First-principles data

[r²SCAN+rVV10] Ge(110) surface with its remaining dangling bonds terminated by H, reaction BH2* + H* → BH* + H2(g) (elimination from an adsorbed fragment; the group's H leaves with the other site's H, and its B atom bonds to that site) at two bonded surface atoms (Ge-BH2 and Ge-H), 1.36 nm² cell (remark: other bonds change too): length of the new B-Ge bond in the product = 2.02 Å